According to HSE, the CoEuGe$_{3}$(100) surface (space group I4mm) (4.2 Å film) (remark: doubtful: it includes the strain energy of another functional's geometry) has a surface energy γ of 0.74 J/m^2.
At the GGA-PBEsol level, the Rh$_{3}$Zr$_{3}$Hf$_{2}$(100) surface (space group Immm) (6.8 Å film) shows a surface energy γ of 2.26 J/m^2.
According to HSE, the ZnCrTi$_{2}$(110) surface (space group P4/mmm) (6.5 Å film) (remark: doubtful: it includes the strain energy of another functional's geometry) has a surface energy γ of 2.41 J/m^2.
At the vdW-DF-cx level, the Ga$_{4}$Pd$_{2}$RhBa(11-20) surface (space group R-3m) (6.4 Å film) (remark: doubtful: it includes the strain energy of another functional's geometry) shows a surface energy γ of 1.15 J/m^2.
According to r²SCAN, the (110) surface of MgPd2Ga (space group Fm-3m) (8.7 Å film) has a surface energy γ of 1.12 J/m^2.
At the HSE level, the Bi$_{2}$CuCs$_{5}$(11-20) surface (space group R-3m) (6.4 Å film) shows a surface energy γ of 0.14 J/m^2.
According to r²SCAN, the Ni$_{4}$YSb$_{2}$(001) surface (space group P4$_{2}$/mnm) (10.0 Å film) has a surface energy γ of 1.43 J/m^2.
According to HSE, the (010) surface of IrSb2 (space group P21/c) (13.1 Å film) (remark: doubtful: it includes the strain energy of another functional's geometry) has a surface energy γ of 1.28 J/m^2.
According to PET-MAD-S 1.6 (machine-learned potential), the MoWTa$_{2}$(110) surface (space group P4/mmm) (9.1 Å film) has a surface energy γ of 2.96 J/m^2.
At the GGA-PBEsol level, the Cr$_{2}$Zr$_{2}$HfN$_{5}$(100) surface (space group C2/m) (10.4 Å film) shows a surface energy γ of 1.79 J/m^2.
At the HSE level, the SnFeCu$_{2}$S$_{4}$(100) surface (space group I-42m) (10.8 Å film) (remark: not the ground state; doubtful: it includes the strain energy of another functional's geometry) shows a surface energy γ of 0.94 J/m^2.
According to GGA-PBEsol, the (10-10) surface of La4AgZn2Al (space group R-3m) (6.1 Å film) has a surface energy γ of 0.99 J/m^2.
At the r²SCAN level, the Pt$_{7}$Rh$_{3}$(100) surface (space group C2/m) (20.6 Å film) shows a surface energy γ of 2.27 J/m^2.
According to PET-OMat-S (machine-learned potential), the (10-10) surface of Mg6Y2Zr (space group P6/mmm) (7.7 Å film) has a surface energy γ of 0.82 J/m^2.
At the GGA-PBEsol level, the Ga$_{5}$ZnAg$_{6}$(010) surface (space group C2/m) (8.7 Å film) shows a surface energy γ of 0.84 J/m^2.
At the PBEsol+SOC level, the (010) surface of UAg2Tl2Se4 (space group C2/m) (6.3 Å film) shows a surface energy γ of 0.53 J/m^2.
According to HISS+SOC, the (11-20) surface of HgAlSCl (space group P3m1) (5.4 Å film) (remark: doubtful: it includes the strain energy of another functional's geometry) has a surface energy γ of 0.15 J/m^2.
At the HSE level, the ZnLi$_{2}$GeO$_{4}$(010) surface (space group Pmn2$_{1}$) (11.0 Å film) shows a surface energy γ of 0.47 J/m^2.
At the BEEF-vdW level, the Bi$_{3}$Sb$_{2}$Te$_{2}$(100) surface (space group C2/m) (14.4 Å film) (remark: doubtful: it includes the strain energy of another functional's geometry) shows a surface energy γ of 0.20 J/m^2.
According to HISS, the Ta$_{2}$Ge(101) surface (space group I4/mcm) (10.0 Å film) (remark: doubtful: it includes the strain energy of another functional's geometry) has a surface energy γ of 2.43 J/m^2.
At the HISS level, the Ti$_{3}$Zr$_{3}$Ge$_{2}$Si(10-10) surface (space group P-62m) (6.1 Å film) (remark: doubtful: it includes the strain energy of another functional's geometry) shows a surface energy γ of 2.44 J/m^2.
According to r2SCAN+SOC, the Ca$_{4}$Sr$_{8}$Ba(100) surface (space group I4/m) (7.4 Å film) (remark: doubtful: it includes the strain energy of another functional's geometry) has a surface energy γ of 0.45 J/m^2.
At the r2SCAN+SOC level, the (11-20) surface of BaMg2Au (space group R3m) (7.2 Å film) (remark: doubtful: it includes the strain energy of another functional's geometry) shows a surface energy γ of 0.61 J/m^2.
At the AM05 level, the Pt$_{2}$Nb$_{3}$Ti$_{4}$(0001) surface (space group P-3m1) (8.4 Å film) (remark: doubtful: it includes the strain energy of another functional's geometry) shows a surface energy γ of 3.88 J/m^2.
At the HSE level, the Ni$_{2}$Rh$_{4}$Ti$_{2}$B(101) surface (space group I4/mmm) (4.4 Å film) (remark: doubtful: it includes the strain energy of another functional's geometry) shows a surface energy γ of 2.31 J/m^2.
According to EAM (force field), the (0001) surface of Fe7Ni2 (space group P-3m1) (7.3 Å film) has a surface energy γ of 2.05 J/m^2.
At the HSE level, the GaLa$_{2}$Te(11-20) surface (space group R-3m) (10.8 Å film) (remark: doubtful: it includes the strain energy of another functional's geometry) shows a surface energy γ of 0.87 J/m^2.
At the LDA level, the ZnSrO$_{2}$(11-20) surface (space group R-3m) (7.6 Å film) (remark: doubtful: it includes the strain energy of another functional's geometry) shows a surface energy γ of 0.60 J/m^2.
According to revTPSS, the HgSbTeI(010) surface (space group Cm) (6.4 Å film) (remark: doubtful: it includes the strain energy of another functional's geometry) has a surface energy γ of 0.32 J/m^2.
According to r2SCAN+D3(BJ)-ATM, the orthorhombic TiLaO$_{3}$(100) surface (5.6 Å film) has a surface energy γ of 1.43 J/m^2.
At the HSE level, the AlCo$_{2}$Zr$_{2}$(100) surface (space group Immm) (4.0 Å film) (remark: doubtful: it includes the strain energy of another functional's geometry) shows a surface energy γ of 1.93 J/m^2.
According to r²SCAN, the (110) surface of ScPdAuZn (space group F-43m) (6.8 Å film) has a surface energy γ of 1.21 J/m^2.